orthorhombic Mg3PbSeTe3 in Pmm2 by GGA-PBEsol → electron effective mass m* 0.46 m_e
CsRbNa2S2 in P4mm by AM05 → electron effective mass m* 0.28 m_e
monoclinic Br3FHRb5 in Cm by PBEsol+D3(BJ) → electron effective mass m* 0.68 m_e
cubic LiO4RbS in F-43m by rMGGAC → electron effective mass m* 0.64 m_e